Calculated properties

With PBE0-D4//rev-vdW-DF2, we obtain for solid Mn(C5H5)(C3H2F2)(CO)2 (C3H2F2 has SMILES C=C=C(F)F) (molecular crystal, space group P-1, 2 formula units per primitive cell) (remark: the same calculation in rev-vdW-DF2 missed its lab check on differences between like compounds; melting and decomposition are ignored; this method overstates metal-organics' vapor pressures, on average over tenfold) a log10 VP (Pa, 0 °C) of 1.5, a log10 VP (Pa, 25 °C) of 2.7, a log10 VP (Pa, 50 °C) of 3.8, a log10 VP (Pa, 100 °C) of 5.4 and a sublimation temperature at 1 Torr vapor pressure of 285 K.

With r²SCAN-D4//rev-vdW-DF2, we obtain for solid Re(C5H4I)(CO)3 (C5H4I has SMILES Ic1cc[cH-]c1) (crystallizing as discrete molecules in P212121, with Z = 4 for the primitive cell) (remark: the same calculation in rev-vdW-DF2 missed its lab check on differences between like compounds; melting and decomposition are ignored; this method overstates metal-organics' vapor pressures, on average over tenfold; a very soft mode may overstate the entropy and pressure) a log10 VP (Pa, 25 °C) of 0.3, a log10 VP (Pa, 75 °C) of 2.6, a log10 VP (Pa, 125 °C) of 4.3 and a sublimation temperature at 1 Torr vapor pressure of 337 K.

With PBE0-D4//rev-vdW-DF2, we obtain for solid Ca(dme)(C5H5)2 (molecular crystal, space group Fdd2, 2 formula units per primitive cell) (remark: the same calculation in rev-vdW-DF2 missed its lab check on differences between like compounds; melting and decomposition are ignored; this method overstates metal-organics' vapor pressures, on average over tenfold) a log10 VP (Pa, 25 °C) of -3.2, a log10 VP (Pa, 150 °C) of 2.7, a log10 VP (Pa, 200 °C) of 4.1, a log10 VP (Pa, 250 °C) of 5.3 and a sublimation temperature at 1 Torr vapor pressure of 407 K.

With rev-vdW-DF2, we obtain for solid Co(tBu-amd)2 (molecular crystal, space group Aea2, 2 formula units per primitive cell) (remark: this method missed its lab check on differences between like compounds; melting and decomposition are ignored; this method overstates metal-organics' vapor pressures, on average over tenfold; a very soft mode may overstate the entropy and pressure; this functional's sublimation energies depend on the pseudopotentials) a log10 VP (Pa, 25 °C) of -1.7, a log10 VP (Pa, 50 °C) of 0.0, a log10 VP (Pa, 100 °C) of 2.6 and a log10 VP (Pa, 150 °C) of 4.6.

With r²SCAN+rVV10//rev-vdW-DF2, we obtain for solid C8H20Sb2 (SMILES C[CH2][Sb]([CH2]C)[Sb]([CH2]C)[CH2]C) (P21/c phase, molecular solid, 4 formula units in each primitive cell) (remark: the same calculation in rev-vdW-DF2 missed its lab check on differences between like compounds; melting and decomposition are ignored; the crystal's bond lengths may be wrong, to judge by measurements; the crystal's vibrations may need more k-points; the crystal's structure is less sure, from a coarse mesh) a log10 VP (Pa, 25 °C) of -3.1, a log10 VP (Pa, 100 °C) of 0.8, a log10 VP (Pa, 150 °C) of 2.6, a log10 VP (Pa, 200 °C) of 4.0 and a sublimation temperature at 1 Torr vapor pressure of 410 K.

With rev-vdW-DF2, we obtain for solid Mn2(C8H6)(CO)6 (C8H6 has SMILES C1=CC2=CC=CC2=C1) (crystalline molecular solid, P-1 symmetry, primitive-cell Z = 1) (remark: this method missed its lab check on differences between like compounds; melting and decomposition are ignored; this method overstates metal-organics' vapor pressures, on average over tenfold; this functional's sublimation energies depend on the pseudopotentials) a log10 VP (Pa, 25 °C) of -3.2, a log10 VP (Pa, 75 °C) of -0.2, a log10 VP (Pa, 125 °C) of 2.0, a log10 VP (Pa, 175 °C) of 3.8 and a sublimation temperature at 1 Torr vapor pressure of 400 K.